First-principles data

formula	case	functional	remark	log10 of the backward rate constant in s⁻¹ (300 °C, per site at unit coverages)
HCl* → Cl* + H* on N-precovered Mo(110) (8.0 N/nm²)	1.12 nm² cell	harmonic transition-state theory on optB88-vdW//rev-vdW-DF2	the same calculation in rev-vdW-DF2 missed its lab check on clean surfaces' barriers	-0.4